According to hybrid DFT (HSE06), Ta4Pt (space group C2/m) has a heat of formation of -0.3 eV/atom. According to OFR2, FeB-type HfSi (space group Pnma) has a heat of formation of -0.8 eV/atom. Experimentally, it has a formation enthalpy of -34 kcal/mol (298 K, listed as formation energy). At the SevenNet-0 (machine-learned potential) level, HfVSi2C4 (space group P3m1) shows a heat of formation of -0.2 eV/atom. According to hybrid DFT (HSE06), NbCuAl (space group P63/mmc) (remark: doubtful: it includes the strain energy of another functional's geometry) has a heat of formation of -0.2 eV/atom. At the r2SCAN+D3(BJ)-ATM level, BeZnSe2 (space group Pmc21) (remark: doubtful: it includes the strain energy of another functional's geometry) shows a heat of formation of -0.9 eV/atom. At the PBEsol+D3(BJ) level, AsSeBr (space group P63mc) shows a heat of formation of -0.4 eV/atom. According to RPA@r2SCAN, NiAs-type MgSe (space group P63/mmc) has a heat of formation of -1.5 eV/atom. Measurements on MgSe (phase not stated) find a formation enthalpy of -65.2 kcal/mol, or -1.41 eV/atom (298 K). According to DFT-LDA, Zr2AuAg (space group I4/mmm) has a heat of formation of -0.4 eV/atom. According to hybrid DFT (HSE06), Ti2PtPd (space group P4/mmm) (remark: doubtful: it includes the strain energy of another functional's geometry) has a heat of formation of -0.8 eV/atom. According to SevenNet-0 (machine-learned potential), Mg2TiO4 (space group C2/m) has a heat of formation of -2.8 eV/atom. In the lab, Mg2TiO4 (Fd-3m) shows a formation enthalpy of -2164 kJ/mol (298 K). At the rev-vdW-DF2 level, TiAg5 (space group P4/mmm) (remark: doubtful: it includes the strain energy of another functional's geometry) shows a heat of formation of 0.0 eV/atom. At the DFT (PBEsol) level, GaAl3Sb4 (space group Pmm2) shows a heat of formation of -0.1 eV/atom. At the MACE-MPA-0 (machine-learned potential) level, HgZn4STe4 (space group I-4) shows a heat of formation of -0.5 eV/atom. According to DFT-LDA, SbPSSe2 (space group Cm) has a heat of formation of -0.1 eV/atom. According to optB88-vdW, MgSiF6 (space group Fm-3m) has a heat of formation of -3.4 eV/atom. According to DFT (PBEsol), MgAg2SiSe4 (space group I-4) has a heat of formation of -0.5 eV/atom. According to r2SCAN+D4, BiSb3P4Se4 (space group P1) (remark: doubtful: it includes the strain energy of another functional's geometry) has a heat of formation of 0.0 eV/atom. According to SG4, BaRh2As (space group R-3m) has a heat of formation of -0.5 eV/atom. According to r2SCAN+D3(BJ), BeZn4STe4 (space group I-4) has a heat of formation of -0.6 eV/atom. At the DFT (PBEsol) level, Cs2SiCl5I (space group I4mm) shows a heat of formation of -1.5 eV/atom. According to DFT (PBEsol), Ba4SnSiSe8 (space group Pm) has a heat of formation of -1.4 eV/atom. At the SevenNet-0 (machine-learned potential) level, Nb10PbSi (space group C2/m) shows a heat of formation of 0.0 eV/atom. According to SOGGA11, MgTi2O4 (space group Cmcm) has a heat of formation of -2.4 eV/atom. According to hybrid DFT (HSE06), NaAuHPS4 (space group P1) has a heat of formation of -0.5 eV/atom. At the r2SCAN+D3(BJ) level, CN2OS2 (space group P212121) (remark: doubtful) shows a heat of formation of 0.1 eV/atom. At the DFT (r2SCAN) level, CsNaCdS2 (space group I-4m2) shows a heat of formation of -1.2 eV/atom. At the PET-OMat-S (machine-learned potential) level, LaNiZnAl (space group R3m) shows a heat of formation of -0.4 eV/atom. According to r2SCAN+SOC, NbRh2Hg (space group I4/mmm) has a heat of formation of -0.3 eV/atom. According to PET-MAD-S 1.6+D3(BJ) (machine-learned potential), LaSc2Br3At6 (space group Cm) has a heat of formation of -1.5 eV/atom. According to hybrid DFT (HSE06), BaPtAl2 (space group R-3m) (remark: doubtful: it includes the strain energy of another functional's geometry) has a heat of formation of -0.8 eV/atom. At the vdW-DF2 level, LiLaScCd (space group F-43m) (remark: doubtful: it includes the strain energy of another functional's geometry) shows a heat of formation of -0.1 eV/atom. At the DFT (PBEsol) level, NaAlHf2O6 (space group R3) shows a heat of formation of -3.1 eV/atom.